First-principles data

amorphous InGaZnO4 generated with a cooling rate of 270 K/ps, Ga atom (bonded to 4 O; 3.72 Å from the defect) at an O vacancy holding two H (charge 0; as two H on metals; the missing O was bonded to 1 In, 1 Ga and 2 Zn; nearest metals Ga at 1.9 Å, Zn at 2.1 Å, Zn at 3.1 Å, In at 3.3 Å and In at 3.4 Å)
functional: r2SCAN
remark: not checked against measurements; a learned potential made the glass; includes a lasting rearrangement of the glass; with the core hole its sign may differ
initial-state Ga 1s binding-energy shift (relative to its element's mean in the defect-free film): 0.10 eV
initial-state Ga 1s binding-energy shift (relative to the same atom without the defect): 0.23 eV